First-principles data

cubic Laves phase LuCo2 (Fd-3m), elements: metals by r²SCAN → lowest energy change on exchanging the positions of two dissimilar atoms 2.35 eV
MnIn2O4 (Fd-3m), elements: metals by r2SCAN+U → lowest energy change on exchanging the positions of two dissimilar atoms 0.58 eV
anti-K2NiF4-type Ca₄Bi₂O, elements: metals by r2SCAN+rVV10 → lowest energy change on exchanging the positions of two dissimilar atoms 7.21 eV
MoPt₃ (No. 59), elements: metals by r²SCAN → lowest energy change on exchanging the positions of two dissimilar atoms 0.93 eV